Relaxed structures from a DFT study of Be on B's site next to C on As's site in BAs (F-43m)

They can include metastable forms and reference structures, such as a clean host or a free molecule. Learned potentials proposed many of the starting structures, and made any amorphous part.

A periodic cell (As127B127BeC, charge -1, net moment 1 μB), relaxed in HSE06:
256
Lattice="-9.5425 9.5425 9.5425 9.5425 -9.5425 9.5425 9.5425 9.5425 -9.5425" pbc="T T T"
B 9.536 7.164 -7.163
As 8.347 5.968 -5.964
As 5.965 8.342 -5.951
B 4.759 4.769 -4.757
B 9.54 4.775 -4.773
B 7.15 7.152 -4.763
B 4.766 9.538 -4.766
B 7.151 11.923 -4.777
As 3.558 3.575 -3.558
As 8.349 3.58 -3.578
As 13.127 3.582 -3.572
As 5.96 5.96 -3.57
As 10.733 5.971 -3.583
As 3.574 8.346 -3.573
As 8.346 8.37 -3.598
As 5.963 10.735 -3.58
As 3.598 13.118 -3.598
B 9.543 2.387 -2.385
B 14.328 2.403 -2.371
B 7.155 4.769 -2.382
B 11.927 4.779 -2.388
B 4.763 7.151 -2.379
B 9.539 7.171 -2.398
B 2.379 9.535 -2.379
B 7.153 9.544 -2.388
B 4.772 11.925 -2.388
B 2.399 14.311 -2.398
B 2.346 4.762 -2.345
As 13.137 1.202 -1.184
As 5.962 3.577 -1.191
As 10.739 3.581 -1.193
As 3.567 5.958 -1.185
As 8.349 5.97 -1.198
As 1.186 8.339 -1.185
As 5.961 8.348 -1.193
As 3.576 10.733 -1.193
As 1.198 13.121 -1.198
As 1.134 3.565 -1.133
B 9.543 0.001 0.001
B 14.328 0.015 0.017
B 2.38 2.38 -0.006
B 7.156 2.384 -0.002
B 11.932 2.388 0.002
B 4.767 4.769 0.003
B 9.543 4.774 -0.003
B 2.365 7.137 0.006
B 7.156 7.158 0
B -0.003 9.539 0.003
B 4.765 9.537 0.001
B 2.386 11.928 0
B 7.155 11.927 -0.001
B 0.002 14.315 -0.003
B -0.184 4.588 0.218
As 3.558 -1.172 1.189
As 8.349 -1.192 1.194
As 13.127 -1.186 1.196
As 17.89 -1.178 1.191
As 5.962 1.195 1.191
As 10.739 1.193 1.195
As 15.522 1.209 1.229
As 1.134 1.253 1.179
As 3.571 3.578 1.191
As 8.351 3.578 1.192
As 13.135 3.577 1.191
As 1.166 5.938 1.207
As 5.963 5.964 1.193
As 10.739 5.964 1.191
As 3.568 8.34 1.197
As 8.35 8.35 1.193
As 1.192 10.735 1.193
As 5.961 10.733 1.194
As 3.578 13.122 1.193
As 1.192 15.511 1.191
C -1.027 3.745 1.359
B -0.184 2.604 2.202
B -2.168 4.588 2.202
B 4.759 -2.371 2.383
B 9.54 -2.387 2.389
B 14.311 -2.386 2.393
B 2.346 0.041 2.376
B 7.155 0.004 2.383
B 11.927 -0.002 2.393
B 16.679 -0.009 2.402
B 4.767 2.389 2.383
B 9.543 2.383 2.388
B 14.304 2.366 2.402
B 2.38 4.774 2.388
B 7.157 4.771 2.385
B 11.935 4.766 2.38
B 0.002 7.152 2.388
B 4.771 7.158 2.388
B 9.545 7.155 2.384
B -2.383 9.539 2.383
B 2.386 9.543 2.388
B 7.158 9.543 2.387
B -0.001 11.929 2.385
B 4.771 11.93 2.387
B -2.389 14.315 2.388
B 2.383 14.317 2.384
As -1.207 1.253 3.52
As -3.519 3.565 3.52
As 3.573 -3.571 3.576
As 8.347 -3.578 3.582
As 13.116 -3.58 3.585
As 1.183 -1.176 3.569
As 5.96 -1.184 3.574
As 10.733 -1.197 3.585
As 3.567 1.201 3.572
As 8.349 1.188 3.584
As 13.112 1.194 3.591
As 1.165 3.593 3.552
As 5.963 3.579 3.578
As 10.739 3.577 3.578
As -1.179 5.938 3.552
As 3.58 5.967 3.581
As 8.352 5.965 3.579
As -3.571 8.339 3.572
As 1.195 8.352 3.581
As 5.966 8.353 3.583
As -1.193 10.735 3.578
As 3.581 10.738 3.583
As -3.584 13.121 3.584
As 1.193 13.123 3.579
B -0.01 0.041 4.732
B -4.731 4.762 4.732
B 4.769 -4.764 4.77
B 9.536 -4.777 4.778
B 2.378 -2.374 4.764
B 7.15 -2.377 4.766
B 11.92 -2.393 4.783
B 4.763 0.007 4.765
B 9.539 -0.012 4.785
B 2.365 2.392 4.751
B 7.156 2.386 4.772
B 11.922 2.38 4.779
B 0.002 4.774 4.766
B 4.771 4.774 4.772
B 9.545 4.77 4.769
B -2.38 7.137 4.751
B 2.387 7.159 4.773
B 7.162 7.159 4.773
B -4.765 9.535 4.765
B 0.002 9.543 4.772
B 4.777 9.549 4.779
B -2.386 11.928 4.772
B 2.387 11.934 4.773
As 8.347 -5.966 5.978
As 5.965 -3.565 5.956
As 10.725 -3.588 5.981
As 3.574 -1.187 5.96
As 8.346 -1.212 5.984
As 1.186 1.201 5.953
As 5.961 1.193 5.962
As 10.731 1.19 5.972
As -1.195 3.578 5.957
As 3.568 3.583 5.954
As 8.35 3.579 5.964
As -3.571 5.958 5.953
As 1.195 5.967 5.966
As 5.966 5.969 5.967
As 10.742 5.962 5.959
As -5.959 8.346 5.96
As -1.189 8.34 5.954
As 3.584 8.356 5.969
As 8.353 8.356 5.97
As -3.579 10.733 5.962
As 1.197 10.738 5.967
As 5.972 10.744 5.98
B 7.136 -4.754 7.147
B 2.379 0.007 7.149
B -4.765 7.151 7.149
B 4.766 -2.38 7.152
B 9.532 -2.424 7.197
B 7.153 -0.002 7.158
B -0.003 2.389 7.153
B 4.765 2.387 7.151
B 9.54 2.384 7.16
B -2.383 4.769 7.153
B 2.386 4.774 7.157
B 7.158 4.773 7.157
B 0.002 7.158 7.157
B 4.777 7.165 7.163
B 9.549 7.156 7.155
B -7.152 9.538 7.152
B -2.385 9.537 7.151
B 2.393 9.549 7.163
B 7.174 9.558 7.172
B -4.774 11.925 7.158
As 1.188 -1.184 8.346
As 5.962 -1.194 8.348
As -1.195 1.195 8.348
As 3.576 1.193 8.347
As -3.577 3.577 8.348
As 1.192 3.579 8.349
As 5.961 3.58 8.347
As -5.956 5.96 8.346
As -1.193 5.964 8.349
As 8.351 5.968 8.349
As -3.579 8.348 8.347
As -5.966 10.735 8.349
As -1.192 10.733 8.347
As 8.386 -8.333 8.366
As 5.98 -5.927 8.365
As 3.57 -3.565 8.351
As 8.335 -3.636 8.41
As 8.347 1.192 8.351
As 3.581 5.969 8.352
As -8.337 8.342 8.351
As 1.197 8.353 8.352
As 5.972 8.366 8.358
B 4.762 -4.754 9.522
B 2.38 -2.377 9.536
B 7.151 -2.391 9.537
B -0.003 0.004 9.541
B 4.772 -0.002 9.539
B 2.386 2.386 9.542
B 7.155 2.385 9.541
B -4.768 4.769 9.541
B -0.001 4.771 9.543
B 4.771 4.773 9.544
B -7.149 7.152 9.536
B -2.386 7.158 9.542
B 2.387 7.159 9.548
B 7.159 7.162 9.545
B -4.774 9.544 9.539
Be 7.357 -6.956 9.743
As 6.024 -3.636 10.721
As 3.598 -1.212 10.732
As 8.348 -1.199 10.734
As 1.198 1.188 10.735
As 5.965 1.192 10.733
As -1.194 3.578 10.737
As 3.578 3.579 10.736
As 8.348 3.58 10.734
As -3.584 5.97 10.735
As 1.193 5.965 10.737
As 5.963 5.968 10.737
B 4.811 -2.424 11.918
B 2.399 -0.012 11.925
B 0.002 2.383 11.929
B 4.774 2.384 11.926
B -2.389 4.774 11.929
B 2.383 4.77 11.931
As 3.595 -3.588 13.111
As 1.199 -1.197 13.119
As -1.191 1.193 13.125
As 3.586 1.19 13.117
As -3.579 3.581 13.125
As 1.192 3.577 13.125
B 2.397 -2.393 14.306
B 0.007 -0.002 14.313
B -2.384 2.388 14.318
B 2.393 2.38 14.308
As 1.205 1.194 15.498
B 0.016 2.366 16.69
B 0.016 -0.009 19.065

A periodic cell (As127B127BeC, charge -2), relaxed in HSE06:
256
Lattice="-9.5425 9.5425 9.5425 9.5425 -9.5425 9.5425 9.5425 9.5425 -9.5425" pbc="T T T"
Be 9.303 9.303 -9.303
C 8.244 8.244 -8.244
B 9.302 7.338 -7.338
B 7.338 9.302 -7.338
As 8.341 5.999 -5.999
As 13.102 5.975 -5.975
As 5.999 8.341 -5.999
As 10.672 8.362 -6.031
As 8.362 10.672 -6.031
As 5.975 13.103 -5.975
B 4.766 4.766 -4.766
B 9.528 4.793 -4.793
B 14.301 4.78 -4.78
B 7.146 7.146 -4.773
B 11.885 7.17 -4.812
B 4.792 9.528 -4.793
B 7.17 11.885 -4.813
B 4.78 14.301 -4.78
As 3.573 3.573 -3.573
As 8.347 3.588 -3.588
As 13.115 3.583 -3.583
As 5.961 5.962 -3.576
As 10.725 5.971 -3.593
As 3.588 8.347 -3.588
As 8.349 8.349 -3.592
As 5.971 10.725 -3.593
As 3.583 13.115 -3.583
B 4.763 2.378 -2.378
B 9.539 2.391 -2.391
B 14.308 2.391 -2.391
B 2.378 4.763 -2.378
B 7.152 4.769 -2.384
B 11.92 4.779 -2.395
B 4.768 7.152 -2.384
B 9.538 7.16 -2.392
B 2.391 9.54 -2.391
B 7.16 9.538 -2.392
B 4.779 11.92 -2.395
B 2.391 14.308 -2.391
As 3.563 1.186 -1.186
As 8.349 1.195 -1.195
As 13.125 1.193 -1.193
As 17.871 1.175 -1.175
As 1.186 3.563 -1.186
As 5.96 3.575 -1.191
As 10.735 3.581 -1.196
As 15.497 3.585 -1.192
As 3.575 5.96 -1.191
As 8.349 5.965 -1.195
As 13.113 5.968 -1.197
As 1.195 8.349 -1.195
As 5.965 8.349 -1.195
As 3.581 10.735 -1.196
As 1.192 13.126 -1.193
As 5.968 13.113 -1.197
As 3.585 15.497 -1.192
As 1.175 17.871 -1.175
B 4.765 -0.002 0.002
B 9.543 0.001 -0.002
B 14.322 0.006 -0.006
B 2.37 2.37 0.02
B 7.155 2.385 0.002
B 11.931 2.385 -0.005
B 16.684 2.391 -0.023
B -0.003 4.765 0.002
B 4.769 4.77 0.006
B 9.542 4.771 -0.002
B 14.306 4.776 -0.008
B 2.384 7.155 0.002
B 7.157 7.158 0
B 0.001 9.543 -0.001
B 4.771 9.542 -0.002
B 2.385 11.931 -0.005
B 0.005 14.323 -0.006
B 4.776 14.306 -0.008
B 2.39 16.684 -0.023
As 3.561 -1.19 1.19
As 8.349 -1.192 1.192
As 13.134 -1.194 1.194
As 15.573 1.13 1.18
As 1.175 1.175 1.214
As 5.96 1.193 1.195
As 10.739 1.191 1.191
As -1.19 3.561 1.19
As 3.573 3.573 1.194
As 8.35 3.578 1.193
As 13.142 3.558 1.189
As 1.193 5.96 1.195
As 5.964 5.965 1.194
As 10.741 5.958 1.192
As -1.192 8.349 1.192
As 3.578 8.35 1.193
As 8.351 8.351 1.194
As 1.191 10.739 1.191
As 5.958 10.741 1.192
As -1.194 13.134 1.194
As 3.557 13.142 1.189
As 1.13 15.573 1.18
B 4.762 -2.379 2.379
B 9.542 -2.385 2.385
B 14.315 -2.396 2.396
B 2.39 0.023 2.401
B 7.155 0.003 2.388
B 11.934 -0.004 2.382
B 14.355 2.343 2.372
B 0.023 2.39 2.4
B 4.772 2.389 2.393
B 9.545 2.382 2.383
B -2.379 4.762 2.379
B 2.389 4.772 2.393
B 7.159 4.774 2.389
B 11.941 4.757 2.382
B 0.003 7.155 2.388
B 4.774 7.16 2.389
B 9.546 7.154 2.387
B -2.385 9.542 2.385
B 2.382 9.545 2.383
B 7.154 9.546 2.387
B -0.005 11.934 2.382
B 4.757 11.941 2.382
B -2.397 14.316 2.396
B 2.343 14.355 2.372
As 8.348 -3.578 3.578
As 13.119 -3.581 3.581
As 5.959 -1.19 3.578
As 10.738 -1.194 3.578
As 3.585 1.192 3.588
As 8.35 1.198 3.584
As 13.136 1.183 3.572
As 1.192 3.585 3.588
As 5.966 3.583 3.585
As 10.739 3.57 3.574
As -1.19 5.959 3.578
As 3.583 5.966 3.585
As 8.352 5.965 3.583
As -3.578 8.348 3.578
As 1.198 8.35 3.584
As 10.735 8.348 3.583
As 5.965 8.352 3.583
As -1.194 10.738 3.578
As 3.57 10.739 3.574
As 8.348 10.735 3.583
As -3.581 13.119 3.581
As 1.183 13.136 3.572
B 9.536 -4.773 4.773
B 7.153 -2.383 4.769
B 11.926 -2.391 4.774
B 0.005 0.006 4.762
B 4.776 0.008 4.779
B 9.544 0 4.771
B 2.391 2.391 4.777
B 7.161 2.398 4.785
B 11.938 2.377 4.763
B 0.008 4.776 4.779
B 4.78 4.78 4.784
B 9.55 4.764 4.766
B 11.931 7.149 4.77
B -2.383 7.153 4.769
B 2.398 7.161 4.785
B 7.164 7.164 4.78
B -4.773 9.536 4.773
B 0 9.544 4.771
B 9.54 9.54 4.777
B 4.764 9.55 4.766
B -2.391 11.926 4.774
B 2.377 11.938 4.763
B 7.149 11.931 4.77
As 3.557 -1.189 5.943
As -1.189 3.558 5.943
As 8.348 -5.969 5.969
As 5.958 -3.576 5.959
As 10.733 -3.582 5.967
As 8.349 -1.193 5.964
As 1.192 1.193 5.959
As 5.968 1.197 5.972
As 10.739 1.193 5.962
As 3.583 3.583 5.97
As 8.353 3.599 5.985
As -3.576 5.958 5.959
As 1.197 5.968 5.972
As 5.975 5.975 5.982
As 10.734 5.954 5.957
As -5.969 8.349 5.969
As -1.193 8.349 5.964
As 3.599 8.353 5.985
As 8.353 8.353 5.981
As -3.583 10.733 5.967
As 1.193 10.739 5.962
As 5.954 10.734 5.957
B 4.757 -2.382 7.144
B -2.382 4.757 7.144
B 9.522 -7.172 7.172
B 7.149 -4.771 7.154
B 9.54 -2.388 7.158
B 2.385 0.005 7.154
B 7.16 0.003 7.16
B 0.005 2.385 7.154
B 4.779 2.395 7.165
B 9.547 2.388 7.158
B 2.395 4.779 7.165
B 7.17 4.812 7.2
B -4.771 7.149 7.154
B 9.566 7.142 7.152
B 0.003 7.16 7.16
B 4.812 7.17 7.2
B -7.172 9.523 7.172
B -2.388 9.54 7.158
B 2.388 9.548 7.158
B 7.142 9.566 7.152
As 8.348 -3.583 8.35
As 1.191 -1.191 8.346
As 5.958 -1.193 8.344
As -1.191 1.191 8.346
As 3.581 1.196 8.35
As 1.196 3.581 8.35
As -1.193 5.958 8.344
As -3.583 8.348 8.35
As 8.352 1.196 8.352
As 5.971 3.593 8.36
As 3.593 5.971 8.36
As 8.362 6.031 8.413
As 1.196 8.352 8.352
As 6.031 8.362 8.413
B 2.382 -2.383 9.54
B 7.154 -2.387 9.539
B 0.001 0.001 9.542
B 4.771 0.002 9.543
B -2.383 2.382 9.54
B 2.391 2.391 9.545
B 7.16 2.392 9.547
B 0.001 4.771 9.543
B -2.387 7.154 9.539
B 2.391 7.16 9.547
B 4.792 4.793 9.557
B 7.338 7.338 9.783
As 5.965 -3.583 10.733
As 3.578 -1.193 10.735
As 1.195 1.195 10.736
As 5.965 1.195 10.736
As -1.193 3.578 10.735
As 3.588 3.588 10.738
As -3.583 5.965 10.733
As 1.195 5.965 10.736
As 5.999 5.999 10.744
B 4.774 -2.389 11.925
B 2.384 -0.002 11.93
B -0.002 2.385 11.93
B 4.768 2.384 11.933
B -2.389 4.774 11.925
B 2.384 4.769 11.933
As 3.583 -3.585 13.119
As 3.575 1.19 13.125
As -3.585 3.583 13.119
As 1.19 3.575 13.125
B 2.378 2.378 14.322
As 1.186 1.186 15.522

A periodic cell (As127B127BeC, charge -1, net moment 1 μB), relaxed in DD-r2SCAN (10.7% exact exchange):
256
Lattice="-9.5469 9.5469 9.5469 9.5469 -9.5469 9.5469 9.5469 9.5469 -9.5469" pbc="T T T"
B 9.54 7.168 -7.166
As 8.35 5.971 -5.966
As 5.967 8.345 -5.953
B 4.761 4.771 -4.759
B 9.544 4.777 -4.775
B 7.153 7.155 -4.765
B 4.767 9.542 -4.767
B 7.153 11.928 -4.779
As 3.56 3.576 -3.56
As 8.352 3.581 -3.579
As 13.132 3.584 -3.574
As 5.963 5.963 -3.571
As 10.737 5.974 -3.584
As 3.575 8.349 -3.574
As 8.349 8.373 -3.599
As 5.965 10.739 -3.581
As 3.599 13.123 -3.599
B 4.77 2.383 -2.385
B 9.547 2.389 -2.386
B 14.334 2.405 -2.371
B 7.157 4.771 -2.383
B 11.932 4.781 -2.388
B 4.765 7.154 -2.38
B 9.543 7.174 -2.398
B 2.38 9.54 -2.38
B 7.155 9.548 -2.388
B 4.774 11.93 -2.388
B 2.4 14.318 -2.398
B 2.347 4.764 -2.346
As 3.578 1.192 -1.194
As 13.142 1.202 -1.184
As 5.964 3.578 -1.191
As 10.743 3.582 -1.193
As 3.568 5.961 -1.185
As 8.353 5.973 -1.198
As 1.186 8.343 -1.185
As 5.963 8.351 -1.193
As 3.577 10.738 -1.193
As 1.198 13.127 -1.198
As 1.135 3.566 -1.133
B 4.77 0.001 -0.003
B 9.547 0.001 0.002
B 14.334 0.015 0.019
B 2.38 2.381 -0.006
B 7.158 2.385 -0.001
B 11.937 2.389 0.003
B 4.769 4.771 0.004
B 9.547 4.776 -0.003
B 2.365 7.14 0.006
B 7.159 7.161 0.001
B -0.003 9.543 0.004
B 4.767 9.541 0.001
B 2.386 11.933 0.001
B 7.158 11.932 0
B 0.002 14.322 -0.003
B -0.185 4.59 0.22
As 3.56 -1.174 1.19
As 8.352 -1.193 1.195
As 13.132 -1.188 1.198
As 17.897 -1.179 1.192
As 5.964 1.195 1.192
As 10.743 1.193 1.196
As 15.528 1.209 1.23
As 1.135 1.253 1.18
As 3.572 3.579 1.193
As 8.354 3.579 1.193
As 13.14 3.578 1.192
As 1.166 5.941 1.209
As 5.966 5.967 1.194
As 10.743 5.967 1.192
As 3.57 8.344 1.198
As 8.354 8.354 1.194
As 1.192 10.74 1.194
As 5.963 10.738 1.196
As 3.579 13.128 1.194
As 1.192 15.518 1.192
C -1.035 3.74 1.354
B -0.185 2.607 2.203
B -2.168 4.59 2.204
B 4.761 -2.373 2.385
B 9.544 -2.388 2.391
B 14.317 -2.388 2.394
B 2.347 0.04 2.378
B 7.157 0.004 2.385
B 11.932 -0.002 2.395
B 16.685 -0.009 2.404
B 4.769 2.39 2.385
B 9.547 2.384 2.39
B 14.311 2.365 2.404
B 2.381 4.777 2.391
B 7.16 4.773 2.387
B 11.94 4.768 2.381
B 0.002 7.155 2.391
B 4.773 7.161 2.39
B 9.549 7.159 2.385
B -2.384 9.543 2.385
B 2.387 9.548 2.39
B 7.161 9.548 2.388
B -0.001 11.935 2.387
B 4.773 11.935 2.389
B -2.391 14.322 2.39
B 2.384 14.324 2.385
As -1.209 1.253 3.524
As -3.522 3.566 3.524
As 3.574 -3.573 3.579
As 8.35 -3.58 3.585
As 13.121 -3.582 3.587
As 1.182 -1.177 3.571
As 5.963 -1.185 3.576
As 10.737 -1.198 3.587
As 3.568 1.201 3.574
As 8.353 1.188 3.586
As 13.118 1.194 3.594
As 1.166 3.595 3.555
As 5.966 3.581 3.58
As 10.743 3.578 3.581
As -1.18 5.941 3.555
As 3.582 5.97 3.584
As 8.355 5.967 3.581
As -3.574 8.343 3.575
As 1.196 8.357 3.584
As 5.969 8.357 3.585
As -1.194 10.74 3.58
As 3.582 10.743 3.585
As -3.586 13.127 3.586
As 1.192 13.13 3.581
B -0.011 0.04 4.736
B -4.734 4.764 4.736
B 4.77 -4.766 4.773
B 9.54 -4.779 4.781
B 2.378 -2.375 4.766
B 7.153 -2.379 4.769
B 11.925 -2.394 4.785
B 4.765 0.007 4.768
B 9.543 -0.012 4.788
B 2.365 2.393 4.753
B 7.159 2.387 4.775
B 11.927 2.38 4.782
B 0.002 4.777 4.769
B 4.773 4.776 4.775
B 9.549 4.772 4.772
B -2.382 7.14 4.754
B 2.388 7.163 4.776
B 7.164 7.162 4.776
B -4.768 9.54 4.768
B 0.001 9.548 4.775
B 4.779 9.554 4.781
B -2.388 11.933 4.775
B 2.388 11.939 4.776
As 8.35 -5.969 5.982
As 5.967 -3.567 5.959
As 10.73 -3.59 5.984
As 3.575 -1.187 5.963
As 8.349 -1.212 5.987
As 1.186 1.201 5.956
As 5.963 1.194 5.965
As 10.735 1.19 5.976
As -1.195 3.579 5.961
As 3.57 3.584 5.958
As 8.353 3.58 5.968
As -3.574 5.961 5.956
As 1.196 5.97 5.97
As 5.968 5.972 5.971
As 10.746 5.965 5.963
As -5.962 8.349 5.963
As -1.19 8.344 5.958
As 3.585 8.36 5.973
As 8.356 8.359 5.973
As -3.581 10.738 5.965
As 1.197 10.743 5.971
As 5.975 10.749 5.984
B 7.138 -4.757 7.152
B 4.767 -2.381 7.156
B 9.536 -2.425 7.201
B 2.38 0.007 7.153
B 7.155 -0.002 7.162
B -0.003 2.39 7.157
B 4.767 2.387 7.155
B 9.544 2.385 7.164
B -2.384 4.771 7.157
B 2.387 4.776 7.161
B 7.161 4.775 7.161
B -4.768 7.154 7.153
B 0.001 7.161 7.161
B 4.779 7.168 7.167
B 9.553 7.159 7.159
B -7.156 9.542 7.156
B -2.387 9.541 7.155
B 2.393 9.554 7.167
B 7.177 9.562 7.176
As 8.389 -8.338 8.369
As 5.981 -5.93 8.369
As 3.571 -3.567 8.355
As 8.338 -3.637 8.414
As 1.188 -1.185 8.351
As 5.965 -1.195 8.353
As -1.196 1.195 8.353
As 3.577 1.194 8.352
As 8.351 1.192 8.356
As -3.58 3.578 8.353
As 1.192 3.581 8.354
As 5.963 3.582 8.351
As -5.96 5.963 8.351
As -1.194 5.967 8.354
As 3.582 5.972 8.357
As 8.355 5.971 8.354
As -8.342 8.345 8.355
As -3.581 8.351 8.352
As 1.197 8.357 8.357
As 5.974 8.37 8.363
As -1.193 10.738 8.351
B 4.764 -4.757 9.526
B 2.38 -2.379 9.541
B 7.153 -2.392 9.541
B -0.003 0.004 9.546
B 4.774 -0.002 9.544
B 2.386 2.387 9.547
B 7.158 2.386 9.546
B -4.771 4.771 9.546
B -0.001 4.773 9.548
B 4.773 4.775 9.549
B -7.153 7.155 9.541
B -2.388 7.161 9.547
B 2.388 7.162 9.553
B 7.162 7.165 9.55
Be 7.359 -6.961 9.747
As 6.025 -3.637 10.726
As 3.599 -1.212 10.737
As 8.351 -1.2 10.74
As 1.198 1.188 10.741
As 5.967 1.192 10.739
As -1.195 3.579 10.743
As 3.579 3.58 10.742
As 8.352 3.582 10.74
As -3.586 5.973 10.741
As 1.192 5.967 10.743
As 5.966 5.971 10.743
B 4.813 -2.425 11.925
B 2.4 -0.011 11.932
B 0.002 2.384 11.936
B 4.776 2.385 11.932
B -2.391 4.776 11.936
B 2.384 4.772 11.937
As 3.596 -3.59 13.118
As 1.199 -1.198 13.125
As -1.192 1.193 13.131
As 3.587 1.19 13.123
As -3.581 3.582 13.131
As 1.192 3.578 13.132
B 2.397 -2.394 14.313
B 0.006 -0.002 14.32
B -2.385 2.389 14.326
B 2.394 2.38 14.316
As 1.205 1.194 15.506
B 0.015 2.365 16.699
B 0.015 -0.009 19.073
